With optB88-vdW//rev-vdW-DF2, we obtain for H2O* on Ru(10-15) at an EtCp precoverage of 1.8 nm⁻² (in-plane cell area 1.69 nm²) (remark: the same calculation in rev-vdW-DF2 missed its lab check on clean surfaces; the clean surface's cell may differ in width) an adsorption energy relative to that on the clean surface (positive = destabilized) of 0.09 eV.